First-principles data

trigonal GaBP2 (space group P3m1, #156), +2% uniaxial strain along [0001] by vdW-DF-C09 -> lowest optical phonon at the zone centre (negative if imaginary) 117.2 cm⁻¹